Computed values

## amorphous SiO2 on amorphous InGaZnO4, mean line of the regular In atoms inside the amorphous InGaZnO4 in a stack
HSE06 ΔSCF results
remark: one small model of the interface
In 3d XPS chemical shift relative to the free InCl3 molecule (solid referred to the valence band edge of amorphous InGaZnO4, molecule to the vacuum level): -11.27 eV